- Kr in R-3m: PET-OMAD-S+D3(BJ) (machine-learned potential) structural energy difference ΔE relative to the hcp phase -0.35 meV per atom